{"compound": "MgPb6S7", "space_group": "P-1, triclinic", "system": "Sb_{S} center (site 4 of 4), 1 in 14", "method": "PET-OMAD-S (machine-learned potential)", "substitution energy [eV]": 2.17}
{"compound": "In2SbTe", "space_group": "P4/mmm, tetragonal", "system": "(110)-oriented surface, 12.2 Å film", "method": "MS-B86bl", "work function [eV]": 4.29}